First-principles data

transition-state theory on rev-vdW-DF2//r2SCAN+rVV10 gives bis(ethylcyclopentadienyl)ruthenium adsorbed on a full inhibitor layer of aniline (bound by aniline → C6H6N* + ½ H2; 2.0 per nm²), less one molecule per cell, on W(110) (clean surface) (slab cell with a surface area of 1.48 nm²) (remark: not checked against measurements; with estimated vibrations) a Arrhenius activation energy of molecular desorption (250 °C) of 3.19 eV, a log10 of the rate constant of molecular desorption in s⁻¹ (150 °C) of -19.4, a log10 of the rate constant of molecular desorption in s⁻¹ (250 °C) of -12.0 and a log10 of the rate constant of molecular desorption in s⁻¹ (350 °C) of -7.1.
transition-state theory on ωB97M-V//r2SCAN+rVV10 predicts that B2H6 adsorbed on a-Si₃N₄ with an areal density of 4.3 per nm² for NH₂ and 4.3 per nm² for NH (slab cell with a surface area of 1.16 nm²) (remark: not checked against measurements; one patch of a glass that a learned potential made; the slab has a lower form) has a Arrhenius activation energy of molecular desorption (250 °C) of 0.32 eV, a log10 of the rate constant of molecular desorption in s⁻¹ (150 °C) of 10.9, a log10 of the rate constant of molecular desorption in s⁻¹ (250 °C) of 11.7, a log10 of the rate constant of molecular desorption in s⁻¹ (350 °C) of 12.1 and a log10 of the rate constant of molecular desorption in s⁻¹ (450 °C) of 12.5.
transition-state theory on ωB97M-V//r2SCAN+rVV10 predicts that trimethylindium adsorbed on a full inhibitor layer of (dimethylamino)trimethylsilane (bound by SiMe3(NMe2) + H* → SiC3H9* + C2H7N; 2.8 per nm²), less one molecule per cell, on OH-terminated amorphous SiO₂ (4.1 OH nm⁻²) (slab cell with a surface area of 1.45 nm²) (remark: not checked against measurements; one patch of a glass that a learned potential made; the slab has a lower form; with estimated vibrations) has a Arrhenius activation energy of molecular desorption (250 °C) of 0.72 eV, a log10 of the rate constant of molecular desorption in s⁻¹ (150 °C) of 10.6 and a log10 of the rate constant of molecular desorption in s⁻¹ (250 °C) of 12.2.
transition-state theory on rev-vdW-DF2//r2SCAN+rVV10 predicts that bis(ethylbenzene)molybdenum adsorbed on a full inhibitor layer of bis(dimethylamino)dimethylsilane (bound by SiMe2(NMe2)2 → SiC4H12N* + C2H6N*; 1.1 per nm²), less one molecule per cell, on clean (100) surface of TiN (slab cell with a surface area of 1.78 nm²) (remark: not checked against measurements; a structure isn't fully relaxed; with estimated vibrations) has a Arrhenius activation energy of molecular desorption (250 °C) of 0.71 eV, a log10 of the rate constant of molecular desorption in s⁻¹ (150 °C) of 10.3, a log10 of the rate constant of molecular desorption in s⁻¹ (250 °C) of 11.9 and a log10 of the rate constant of molecular desorption in s⁻¹ (350 °C) of 13.0.
transition-state theory on r2SCAN+rVV10 gives MoCl5 adsorbed on a full inhibitor layer of acetic acid (bound by AcOH → C2H3O2* + ½ H2; 7.6 per nm²), less one molecule per cell, on bare Ru(0001) (1.57 nm² cell) (remark: not checked against measurements; the adsorbed precursor is ionized, so this holds only at about one per cell; with estimated vibrations) a Arrhenius activation energy of molecular desorption (400 °C) of 1.73 eV, a log10 of the prefactor of molecular desorption in s⁻¹ (400 °C) of 16.8, a log10 of the rate constant of molecular desorption in s⁻¹ (250 °C) of 0.1, a log10 of the rate constant of molecular desorption in s⁻¹ (400 °C) of 3.9 and a log10 of the rate constant of molecular desorption in s⁻¹ (550 °C) of 6.2.
transition-state theory on r2SCAN+rVV10 predicts that Mo(CO)6 adsorbed on a full inhibitor layer of (dimethylamino)trimethylsilane (bound by SiMe3(NMe2) + H* → SiC3H9* + C2H7N; 2.7 per nm²), less one molecule per cell, on OH-terminated amorphous Al₂O₃ (7.2 OH nm⁻²) (slab cell with a surface area of 1.11 nm²) (remark: not checked against measurements; one patch of a glass that a learned potential made; the slab has a lower form; with estimated vibrations) has a Arrhenius activation energy of molecular desorption (250 °C) of 0.58 eV, a log10 of the prefactor of molecular desorption in s⁻¹ (250 °C) of 16.4, a log10 of the rate constant of molecular desorption in s⁻¹ (150 °C) of 9.5, a log10 of the rate constant of molecular desorption in s⁻¹ (250 °C) of 10.9 and a log10 of the rate constant of molecular desorption in s⁻¹ (350 °C) of 11.7.
transition-state theory on rev-vdW-DF2//r2SCAN+rVV10 predicts that RuO4 adsorbed on a full inhibitor layer of butylphosphonic acid (bound by BuPO3H2 → PC4H10O3* + ½ H2; 5.4 per nm²) on Cu(111) (clean surface) (slab cell with a surface area of 1.48 nm²) (remark: not checked against measurements; the adsorbed precursor is ionized, so this holds only at about one per cell; with estimated vibrations) has a Arrhenius activation energy of molecular desorption (250 °C) of 0.27 eV, a log10 of the rate constant of molecular desorption in s⁻¹ (150 °C) of 12.1 and a log10 of the rate constant of molecular desorption in s⁻¹ (250 °C) of 12.8.